Calculated properties

formula & space group & system & functional & remark & result \\
\hline
MgZn$_{3}$Se$_{4}$ & P-43m, cubic & Y dopant on a Mg site (YMg), an ordered alloy & hybrid DFT (HSE06) & this method missed its lab check & highest stable charge state 1 e; lowest stable charge state 0.00 e \\
CH$_{3}$CH$_{2}$OH* → CH$_{2}$CH$_{2}$OH* + H* on Mo(110) precovered with 10.7 O/nm² & - & 1.12 nm² cell & rev-vdW-DF2 & the layer has a lower arrangement that the search missed; the layer rearranges into a higher form than its reference, and a lower one may exist & length of the breaking C-H bond in the transition state 1.61 Å; magnitude of the imaginary frequency at the transition state in the rigid-slab approximation 842 cm⁻¹; Bader charge on the adsorbate in the transition state (net) -0.34 e; ZPVE correction to the forward barrier height -0.16 eV \\
a-GaZnO (Ga:Zn = 1:1) & - & O atom (neighbours Ga at 1.84 Å (which has 5 O), Ga at 1.88 Å (4 O), Zn at 1.96 Å (4 O)), defect-free, quenched sample 3, 1 eV broadening, energy scale calibrated to ZnO's measured peak & r²SCAN with half a core hole & not checked against measurements; a learned potential made the glass & O K-edge absorption cross section at the 1st of 3 peaks 0.69 Mb; σ$_{abs}$ at O K-edge peak 2 of 3 1.07 Mb; photoabsorption cross-section σ at the 3rd of 3 O K-edge peaks 1.00 Mb \\
surface of amorphous InGaZnO$_{4}$, initially clean, on which O atoms at an areal density of 7.7 nm⁻² have each been replaced with 2 Cl & - & removal of one surface atom as InCl3(g), 1.16 nm² cell & r²SCAN+rVV10 & not checked against measurements; a rebuilt layer, which a real surface needn't reach; an upper bound; one patch of a glass that a learned potential made & removal energy at the easiest site found, with any ligands taken from the surface 1.94 eV \\
solid Gd(bipy)(S2CNEt2)3 & - & molecular crystal, space group P21/c, 4 formula units per primitive cell & rev-vdW-DF2 & - & mean Gd–S bond distance 2.847 Å; mean Gd–N bond distance 2.562 Å; shortest intermolecular d(S···H) 2.65 Å; shortest intermolecular d(C···H) 2.66 Å; shortest intermolecular d(H···H) 2.14 Å \\
HfO$_{2}$ & - & Hf primary knock-on atom (PKA), monoclinic baddeleyite structure, axes a < b < c, β = 99°, bonded to 7 O, 192-atom cell at 0 K, kicked about 3° off [001], 31° from pointing at a bonded neighbour, on a line that passes 1.1 Å from the O atom 1.8 Å ahead, one trajectory after a recoil of 39.1 eV & DFT (r2SCAN) & not checked against measurements & highest potential energy of any trajectory frame, referenced to the ideal crystal 27.83 eV \\
otherwise clean GaN(10-10) & - & reaction SiH4(g) + NH2* → NH(SiH3)* + H2(g) (exchange with a surface group; the molecule's Si atom gives one of its own H atoms to the leaving group, and takes the surface's) at a surface Ga atom, a neighbouring N bears H, 1.32 nm² cell & HSE06-D3(BJ)//r²SCAN+rVV10 & not checked against measurements; other bonds change too; the reference surface relaxed to a lower form; the surface rearranged as it relaxed & net reaction energy including product desorption, from separated reactants to separated products -1.55 eV; ΔE$_{rxn}$ from the separated reactants to the adsorbed products, prior to desorption -1.66 eV; ΔE$_{des}$ of the gaseous product 0.12 eV \\
NH$_{3}$(ad) → NH$_{2}$(ad) + H(ad) on EtCp/Ru(10-15) (EtCp precoverage 1.8 × 10¹⁴ cm⁻²) & - & 1.69 nm² cell & r²SCAN+rVV10//rev-vdW-DF2 & not checked against measurements & reaction energy with each species adsorbed separately -0.96 eV \\